{"formula": "Se", "sg": "R-3, #148", "xc": "LDA (VWN)", "remark": "doubtful: it includes the strain energy of another functional's geometry", "relative energy E_rel (reference: C2/c structure) [meV atom⁻¹]": -89.57}
{"formula": "Mg2TaN3", "sg": "Cmc21", "xc": "optB88-vdW", "remark": "doubtful: it includes the strain energy of another functional's geometry", "relative energy E_rel (reference: C2/c structure) [meV atom⁻¹]": 33.37}
{"formula": "SrO2", "sg": "Immm", "xc": "LDA", "relative energy E_rel (reference: C2/c structure) [meV atom⁻¹]": 21.84}